Relaxed structures from a DFT study of CH3OH adsorbed on Mo(110) precovered with 8.9 Cl per nm²

They can include metastable forms and reference structures, such as a clean host or a free molecule. Learned potentials proposed many of the starting structures, and made any amorphous part.

A slab (CCl10H4Mo64O), relaxed in rev-vdW-DF2 with the first 32 atoms held:
80
Lattice="10.9074 0 0 -3.6358 10.2836 0 0 0 27.5" pbc="T T F"
Mo 0 0 6
Mo 2.727 0 6
Mo 5.454 0 6
Mo 8.181 0 6
Mo -0.909 2.571 6
Mo 1.818 2.571 6
Mo 4.545 2.571 6
Mo 7.272 2.571 6
Mo -1.818 5.142 6
Mo 0.909 5.142 6
Mo 3.636 5.142 6
Mo 6.363 5.142 6
Mo -2.727 7.713 6
Mo 0 7.713 6
Mo 2.727 7.713 6
Mo 5.454 7.713 6
Mo 0.909 1.285 8.226
Mo 3.636 1.285 8.226
Mo 6.363 1.285 8.226
Mo 9.089 1.285 8.226
Mo 0 3.856 8.226
Mo 2.727 3.856 8.226
Mo 5.454 3.856 8.226
Mo 8.181 3.856 8.226
Mo -0.909 6.427 8.226
Mo 1.818 6.427 8.226
Mo 4.545 6.427 8.226
Mo 7.272 6.427 8.226
Mo -1.818 8.998 8.226
Mo 0.909 8.998 8.226
Mo 3.636 8.998 8.226
Mo 6.363 8.998 8.226
Mo -0.893 2.573 10.427
Mo 7.284 2.562 10.444
Mo -1.816 5.141 10.438
Mo 3.619 5.153 10.416
Mo 0.013 7.704 10.396
Mo 1.819 10.282 10.438
Mo 4.549 10.27 10.429
Mo 2.708 0.025 10.503
Mo 10.894 0.01 10.517
Mo 1.817 2.565 10.477
Mo 4.546 2.56 10.492
Mo 6.371 5.146 10.489
Mo 0.926 5.162 10.468
Mo 2.712 7.688 10.466
Mo 5.459 7.715 10.478
Mo 8.151 7.722 10.503
Mo -0.039 3.809 12.5
Mo 3.664 9.048 12.498
Mo 3.66 1.267 12.62
Mo 9.098 1.285 12.626
Mo 5.401 3.896 12.564
Mo 7.296 6.412 12.621
Mo -0.892 6.474 12.647
Mo -1.77 8.964 12.552
Mo 0.873 8.966 12.646
Mo 6.402 1.33 12.666
Mo 8.149 3.807 12.651
Mo 2.77 3.877 12.674
Mo 1.814 6.429 12.66
Mo 4.54 6.38 12.674
Mo 0.864 1.311 12.87
Mo 6.321 9.033 12.87
Cl 4.97 0.26 14.536
Cl 8.683 5.511 14.54
Cl 2.542 2.266 14.598
Cl -0.612 2.493 14.611
Cl 6.524 3.095 14.61
Cl 3.076 5.538 14.62
Cl 5.981 7.136 14.599
Cl 0.507 7.353 14.606
Cl 4.716 10.041 14.584
Cl -2.804 9.695 14.659
H 8.451 2.216 16.565
H 9.816 0.363 17.175
O 8.185 1.689 17.337
C 9.355 1.078 17.88
H 10.114 1.823 18.176
H 9.037 0.528 18.775

A slab (CCl10H4Mo64O), relaxed in rev-vdW-DF2 with the first 32 atoms held:
80
Lattice="10.9074 0 0 -3.6358 10.2836 0 0 0 27.5" pbc="T T F"
Mo 0 0 6
Mo 2.727 0 6
Mo 5.454 0 6
Mo 8.181 0 6
Mo -0.909 2.571 6
Mo 1.818 2.571 6
Mo 4.545 2.571 6
Mo 7.272 2.571 6
Mo -1.818 5.142 6
Mo 0.909 5.142 6
Mo 3.636 5.142 6
Mo 6.363 5.142 6
Mo -2.727 7.713 6
Mo 0 7.713 6
Mo 2.727 7.713 6
Mo 5.454 7.713 6
Mo 0.909 1.285 8.226
Mo 3.636 1.285 8.226
Mo 6.363 1.285 8.226
Mo 9.089 1.285 8.226
Mo 0 3.856 8.226
Mo 2.727 3.856 8.226
Mo 5.454 3.856 8.226
Mo 8.181 3.856 8.226
Mo -0.909 6.427 8.226
Mo 1.818 6.427 8.226
Mo 4.545 6.427 8.226
Mo 7.272 6.427 8.226
Mo -1.818 8.998 8.226
Mo 0.909 8.998 8.226
Mo 3.636 8.998 8.226
Mo 6.363 8.998 8.226
Mo 8.165 0.005 10.434
Mo -0.889 2.568 10.424
Mo 9.074 5.139 10.445
Mo 3.624 5.152 10.415
Mo 0.013 7.697 10.408
Mo 2.71 0.023 10.499
Mo 10.898 0.02 10.487
Mo 4.565 2.546 10.506
Mo 1.818 2.57 10.462
Mo 7.275 2.552 10.475
Mo 0.918 5.168 10.466
Mo 6.355 5.16 10.475
Mo 2.72 7.688 10.471
Mo 5.461 7.719 10.453
Mo 8.176 7.71 10.492
Mo 1.821 10.281 10.472
Mo -0.035 3.807 12.506
Mo 3.69 9.057 12.511
Mo 3.635 1.276 12.607
Mo 2.753 3.88 12.648
Mo 5.421 3.881 12.57
Mo 8.164 3.88 12.572
Mo -1.766 8.959 12.557
Mo 0.879 8.959 12.645
Mo 6.391 9.042 12.645
Mo 9.072 1.318 12.659
Mo -0.919 6.448 12.68
Mo 1.812 6.423 12.66
Mo 4.548 6.401 12.673
Mo 7.257 6.428 12.66
Mo 0.873 1.31 12.868
Mo 6.425 1.312 12.905
Cl 7.913 0.111 14.601
Cl 4.774 0.224 14.57
Cl 2.514 2.306 14.585
Cl -0.608 2.47 14.573
Cl 3.12 5.547 14.599
Cl 8.595 5.504 14.577
Cl 0.493 7.284 14.607
Cl 5.91 7.292 14.592
Cl -2.833 9.723 14.631
Cl 6.24 3.103 14.756
H 7.861 2.861 16.636
H -1.089 4.184 17.086
O 8.49 2.563 17.316
C 9.163 3.707 17.837
H 8.46 4.465 18.224
H -1.119 3.357 18.668

A slab (CCl10H4Mo64O), relaxed in rev-vdW-DF2 with the first 32 atoms held:
80
Lattice="10.9074 0 0 -3.6358 10.2836 0 0 0 27.5" pbc="T T F"
Mo 0 0 6
Mo 2.727 0 6
Mo 5.454 0 6
Mo 8.181 0 6
Mo -0.909 2.571 6
Mo 1.818 2.571 6
Mo 4.545 2.571 6
Mo 7.272 2.571 6
Mo -1.818 5.142 6
Mo 0.909 5.142 6
Mo 3.636 5.142 6
Mo 6.363 5.142 6
Mo -2.727 7.713 6
Mo 0 7.713 6
Mo 2.727 7.713 6
Mo 5.454 7.713 6
Mo 0.909 1.285 8.226
Mo 3.636 1.285 8.226
Mo 6.363 1.285 8.226
Mo 9.089 1.285 8.226
Mo 0 3.856 8.226
Mo 2.727 3.856 8.226
Mo 5.454 3.856 8.226
Mo 8.181 3.856 8.226
Mo -0.909 6.427 8.226
Mo 1.818 6.427 8.226
Mo 4.545 6.427 8.226
Mo 7.272 6.427 8.226
Mo -1.818 8.998 8.226
Mo 0.909 8.998 8.226
Mo 3.636 8.998 8.226
Mo 6.363 8.998 8.226
Mo 5.455 -0.001 10.438
Mo -0.893 2.572 10.428
Mo 7.285 2.562 10.446
Mo -1.817 5.141 10.438
Mo 3.62 5.153 10.416
Mo 0.013 7.704 10.397
Mo 4.549 10.268 10.427
Mo 2.708 0.025 10.503
Mo 10.892 0.011 10.52
Mo 1.817 2.565 10.478
Mo 4.543 2.562 10.489
Mo 6.371 5.146 10.489
Mo 0.926 5.163 10.466
Mo 2.712 7.689 10.465
Mo 5.459 7.715 10.477
Mo 8.151 7.723 10.503
Mo -0.04 3.81 12.5
Mo 3.665 9.05 12.499
Mo 3.659 1.267 12.622
Mo 9.09 1.284 12.634
Mo 5.399 3.894 12.563
Mo 7.296 6.412 12.62
Mo -0.891 6.472 12.646
Mo -1.77 8.964 12.552
Mo 0.874 8.968 12.647
Mo 6.395 1.33 12.654
Mo 8.151 3.809 12.656
Mo 2.767 3.877 12.673
Mo 1.815 6.43 12.66
Mo 4.539 6.382 12.673
Mo 0.86 1.31 12.87
Mo 6.324 9.033 12.87
Cl 4.967 0.262 14.547
Cl 8.682 5.517 14.542
Cl 2.537 2.267 14.599
Cl -0.626 2.485 14.587
Cl 6.511 3.113 14.623
Cl 3.076 5.537 14.621
Cl 5.98 7.133 14.598
Cl 0.509 7.354 14.605
Cl 4.721 10.039 14.582
Cl -2.806 9.696 14.656
H 7.29 1.802 16.845
H 8.586 3.757 17.013
O 8.151 1.712 17.287
C 8.517 2.991 17.806
H 9.507 2.873 18.263
H 7.812 3.342 18.579

A slab (CCl10H4Mo64O), relaxed in rev-vdW-DF2 with the first 32 atoms held:
80
Lattice="10.9074 0 0 -3.6358 10.2836 0 0 0 27.5" pbc="T T F"
Mo 0 0 6
Mo 2.727 0 6
Mo 5.454 0 6
Mo 8.181 0 6
Mo -0.909 2.571 6
Mo 1.818 2.571 6
Mo 4.545 2.571 6
Mo 7.272 2.571 6
Mo -1.818 5.142 6
Mo 0.909 5.142 6
Mo 3.636 5.142 6
Mo 6.363 5.142 6
Mo -2.727 7.713 6
Mo 0 7.713 6
Mo 2.727 7.713 6
Mo 5.454 7.713 6
Mo 0.909 1.285 8.226
Mo 3.636 1.285 8.226
Mo 6.363 1.285 8.226
Mo 9.089 1.285 8.226
Mo 0 3.856 8.226
Mo 2.727 3.856 8.226
Mo 5.454 3.856 8.226
Mo 8.181 3.856 8.226
Mo -0.909 6.427 8.226
Mo 1.818 6.427 8.226
Mo 4.545 6.427 8.226
Mo 7.272 6.427 8.226
Mo -1.818 8.998 8.226
Mo 0.909 8.998 8.226
Mo 3.636 8.998 8.226
Mo 6.363 8.998 8.226
Mo -0.892 2.571 10.427
Mo 7.284 2.562 10.445
Mo -1.817 5.141 10.437
Mo 3.621 5.153 10.418
Mo 0.012 7.704 10.398
Mo 1.819 10.282 10.437
Mo 4.549 10.268 10.427
Mo 2.707 0.025 10.503
Mo 10.892 0.01 10.517
Mo 1.818 2.564 10.478
Mo 4.545 2.561 10.491
Mo 6.37 5.147 10.489
Mo 0.927 5.163 10.467
Mo 2.713 7.689 10.467
Mo 5.46 7.715 10.478
Mo 8.151 7.723 10.504
Mo -0.038 3.812 12.5
Mo 3.664 9.051 12.498
Mo 3.659 1.266 12.622
Mo 9.097 1.285 12.627
Mo 8.157 3.818 12.644
Mo 5.406 3.891 12.568
Mo 7.293 6.412 12.623
Mo -0.892 6.47 12.648
Mo -1.771 8.965 12.551
Mo 0.874 8.968 12.645
Mo 6.399 1.326 12.657
Mo 2.771 3.877 12.675
Mo 1.812 6.432 12.66
Mo 4.54 6.378 12.675
Mo 0.863 1.311 12.876
Mo 6.324 9.041 12.869
Cl 4.962 0.261 14.55
Cl 8.678 5.517 14.545
Cl 2.529 2.265 14.587
Cl -0.626 2.486 14.595
Cl 6.537 3.086 14.619
Cl 3.072 5.538 14.609
Cl 5.977 7.143 14.598
Cl 0.506 7.354 14.604
Cl 4.714 10.048 14.595
Cl -2.805 9.695 14.659
H 4.778 2.981 16.587
H 5.537 5.183 16.809
O 4.213 3.572 17.113
C 5.03 4.627 17.618
H 4.362 5.318 18.149
H 5.791 4.259 18.327

A slab (CCl10H4Mo64O), relaxed in rev-vdW-DF2 with the first 32 atoms held:
80
Lattice="10.9074 0 0 -3.6358 10.2836 0 0 0 27.5" pbc="T T F"
Mo 0 0 6
Mo 2.727 0 6
Mo 5.454 0 6
Mo 8.181 0 6
Mo -0.909 2.571 6
Mo 1.818 2.571 6
Mo 4.545 2.571 6
Mo 7.272 2.571 6
Mo -1.818 5.142 6
Mo 0.909 5.142 6
Mo 3.636 5.142 6
Mo 6.363 5.142 6
Mo -2.727 7.713 6
Mo 0 7.713 6
Mo 2.727 7.713 6
Mo 5.454 7.713 6
Mo 0.909 1.285 8.226
Mo 3.636 1.285 8.226
Mo 6.363 1.285 8.226
Mo 9.089 1.285 8.226
Mo 0 3.856 8.226
Mo 2.727 3.856 8.226
Mo 5.454 3.856 8.226
Mo 8.181 3.856 8.226
Mo -0.909 6.427 8.226
Mo 1.818 6.427 8.226
Mo 4.545 6.427 8.226
Mo 7.272 6.427 8.226
Mo -1.818 8.998 8.226
Mo 0.909 8.998 8.226
Mo 3.636 8.998 8.226
Mo 6.363 8.998 8.226
Mo -0.893 2.573 10.427
Mo 7.284 2.562 10.445
Mo -1.816 5.141 10.438
Mo 3.62 5.153 10.417
Mo 0.013 7.704 10.396
Mo 1.819 10.282 10.438
Mo 4.548 10.268 10.427
Mo 2.708 0.025 10.503
Mo 10.893 0.01 10.518
Mo 1.817 2.565 10.477
Mo 4.545 2.561 10.491
Mo 6.373 5.145 10.491
Mo 0.927 5.163 10.466
Mo 2.713 7.689 10.466
Mo 5.459 7.715 10.477
Mo 8.151 7.723 10.503
Mo -0.038 3.811 12.498
Mo 3.666 9.049 12.498
Mo 3.658 1.268 12.621
Mo 9.095 1.281 12.624
Mo 5.401 3.893 12.566
Mo 7.295 6.412 12.621
Mo -0.891 6.473 12.646
Mo -1.77 8.964 12.551
Mo 0.872 8.966 12.646
Mo 6.4 1.329 12.66
Mo 8.152 3.806 12.661
Mo 2.77 3.876 12.674
Mo 1.814 6.43 12.66
Mo 4.54 6.38 12.674
Mo 0.861 1.312 12.871
Mo 6.322 9.034 12.87
Cl 4.965 0.26 14.54
Cl 8.682 5.516 14.539
Cl 2.537 2.266 14.599
Cl -0.628 2.492 14.593
Cl 6.532 3.094 14.61
Cl 3.076 5.538 14.62
Cl 5.98 7.136 14.6
Cl 0.509 7.353 14.606
Cl 4.713 10.043 14.594
Cl -2.802 9.693 14.656
H -0.036 0.987 17.339
H 6.243 9.79 17.43
H 9.097 1.123 17.481
C 9.981 0.542 17.801
O 10.182 0.595 19.211
H 9.408 0.206 19.647

A slab (Cl10Mo64), relaxed in rev-vdW-DF2 with the first 32 atoms held:
74
Lattice="10.9074 0 0 -3.6358 10.2836 0 0 0 27.5" pbc="T T F"
Mo 0 0 6
Mo 2.727 0 6
Mo 5.454 0 6
Mo 8.181 0 6
Mo -0.909 2.571 6
Mo 1.818 2.571 6
Mo 4.545 2.571 6
Mo 7.272 2.571 6
Mo -1.818 5.142 6
Mo 0.909 5.142 6
Mo 3.636 5.142 6
Mo 6.363 5.142 6
Mo -2.727 7.713 6
Mo 0 7.713 6
Mo 2.727 7.713 6
Mo 5.454 7.713 6
Mo 0.909 1.285 8.226
Mo 3.636 1.285 8.226
Mo 6.363 1.285 8.226
Mo 9.089 1.285 8.226
Mo 0 3.856 8.226
Mo 2.727 3.856 8.226
Mo 5.454 3.856 8.226
Mo 8.181 3.856 8.226
Mo -0.909 6.427 8.226
Mo 1.818 6.427 8.226
Mo 4.545 6.427 8.226
Mo 7.272 6.427 8.226
Mo -1.818 8.998 8.226
Mo 0.909 8.998 8.226
Mo 3.636 8.998 8.226
Mo 6.363 8.998 8.226
Mo -0.893 2.572 10.428
Mo 7.284 2.562 10.445
Mo -1.816 5.141 10.438
Mo 3.62 5.153 10.416
Mo 0.013 7.704 10.396
Mo 1.819 10.282 10.438
Mo 4.549 10.268 10.428
Mo 2.707 0.025 10.503
Mo 10.893 0.01 10.518
Mo 1.817 2.565 10.477
Mo 4.545 2.56 10.491
Mo 6.372 5.145 10.49
Mo 0.926 5.163 10.467
Mo 2.713 7.689 10.467
Mo 5.459 7.716 10.478
Mo 8.151 7.723 10.503
Mo -0.038 3.811 12.499
Mo 3.666 9.05 12.499
Mo 3.659 1.268 12.62
Mo 9.097 1.283 12.628
Mo 5.4 3.894 12.564
Mo 7.296 6.412 12.62
Mo -0.891 6.473 12.646
Mo -1.77 8.965 12.551
Mo 0.872 8.966 12.645
Mo 6.402 1.33 12.661
Mo 8.151 3.808 12.658
Mo 2.768 3.877 12.673
Mo 1.814 6.43 12.66
Mo 4.54 6.38 12.674
Mo 0.863 1.312 12.872
Mo 6.323 9.036 12.871
Cl 4.967 0.259 14.539
Cl 8.682 5.515 14.539
Cl 2.54 2.268 14.598
Cl -0.623 2.487 14.597
Cl 6.53 3.094 14.608
Cl 3.076 5.538 14.62
Cl 5.98 7.136 14.597
Cl 0.509 7.353 14.606
Cl 4.718 10.044 14.596
Cl -2.803 9.694 14.659
